HgPSb [P3m1] by r2SCAN+rVV10 -> lowest bulk plasmon energy 14.94 eV, width of the hyperbolic region 0.00 eV
CaLa4S8Y3 [R-3m] by DFT (r2SCAN) -> lowest bulk plasmon energy 2.33 eV, transparency bandwidth above the plasmon resonance 0.00 eV
EuPd3B [Pm-3m] by DFT (r2SCAN) -> lowest bulk plasmon energy 12.31 eV
B3Rh7 [P63mc] by DFT (r2SCAN) -> lowest bulk plasmon energy 23.56 eV, width of the hyperbolic region 0.00 eV
AlCuNi2 [P4/mmm] by DFT (r2SCAN) -> lowest bulk plasmon energy 16.53 eV
IrNb6Pt [Pm-3] by DFT (r2SCAN) -> lowest bulk plasmon energy 14.16 eV
Pd7B3 [P63mc] by DFT (r2SCAN) -> lowest bulk plasmon energy 20.01 eV, width of the hyperbolic region 0.00 eV
BaCa2PdSr [P4/mmm] by DFT (r2SCAN) -> lowest bulk plasmon energy 4.59 eV, transparency bandwidth above the plasmon resonance 0.00 eV
Cu5Zn2Si [I4/mmm] by DFT (r2SCAN) -> lowest bulk plasmon energy 15.40 eV
AgPbSm [P63mc] by DFT (r2SCAN) -> lowest bulk plasmon energy 11.10 eV, width of the hyperbolic region 0.00 eV
OTi6 [P-31m] by DFT (r2SCAN) -> lowest bulk plasmon energy 8.93 eV, width of the hyperbolic region 0.00 eV
C3Ga2V5 [R-3m] by DFT (r2SCAN) -> lowest bulk plasmon energy 13.56 eV, width of the hyperbolic region 0.00 eV
TaVB3 [Cmcm] by DFT (r2SCAN) -> lowest bulk plasmon energy 23.08 eV
NbTa11 [Cmmm] by DFT (r2SCAN) -> lowest bulk plasmon energy 20.21 eV
AlFe2MgRh4 [P4/mmm] by DFT (r2SCAN) -> lowest bulk plasmon energy 16.76 eV, width of the hyperbolic region 0.00 eV
Pt5Si2Sr [Immm] by DFT (r2SCAN) -> lowest bulk plasmon energy 15.65 eV, width of the hyperbolic region 0.00 eV
G-phase Ge7Mg6Ni16 by DFT (r2SCAN) -> lowest bulk plasmon energy 18.14 eV
MgIrCuSn [F-43m] by DFT (r2SCAN) -> lowest bulk plasmon energy 16.90 eV
AlAuNb2 [I4/mmm] by DFT (r2SCAN) -> lowest bulk plasmon energy 17.30 eV, width of the hyperbolic region 0.00 eV
YPt2Ge2 [P4/nmm] by DFT (r2SCAN) -> lowest bulk plasmon energy 16.73 eV
rock-salt CTa [Fm-3m] by DFT (r2SCAN) -> lowest bulk plasmon energy 11.77 eV
ordered Ta0.75Nb0.25C [Cmmm] by DFT (r2SCAN) -> lowest bulk plasmon energy 18.27 eV
Pt3Zr5 [P63/mcm] by DFT (r2SCAN) -> lowest bulk plasmon energy 13.36 eV, width of the hyperbolic region 0.00 eV
AsCaO6Pd [P312] by DFT (r2SCAN) -> lowest bulk plasmon energy 0.52 eV, transparency bandwidth above the plasmon resonance 0.05 eV
AlPaPt2 [P63/mmc] by DFT (r2SCAN) -> lowest bulk plasmon energy 15.22 eV, width of the hyperbolic region 0.00 eV
InMg3Pd4 [I4/mmm] by DFT (r2SCAN) -> lowest bulk plasmon energy 13.86 eV
Cl10ORb3Sb2 [I4/mmm] by r2SCAN+rVV10 -> lowest bulk plasmon energy 0.61 eV, interband transition threshold 5.11 eV, transparency bandwidth above the plasmon resonance 4.51 eV
ordered IrGa0.8Al0.2 [P4/mmm] by DFT (r2SCAN) -> lowest bulk plasmon energy 20.21 eV, width of the hyperbolic region 0.00 eV
CuLa2Rh [P21/m] by DFT (r2SCAN) -> lowest bulk plasmon energy 10.53 eV, width of the hyperbolic region 0.00 eV
ZrFe4P2 [P42/mnm] by DFT (r2SCAN) -> lowest bulk plasmon energy 20.18 eV, width of the hyperbolic region 0.00 eV
CaCu [P63/mmc] by r2SCAN+rVV10 -> lowest bulk plasmon energy 2.89 eV, transparency bandwidth above the plasmon resonance 0.00 eV
As7Mg6Ni16 [Fm-3m] by DFT (r2SCAN) -> lowest bulk plasmon energy 19.10 eV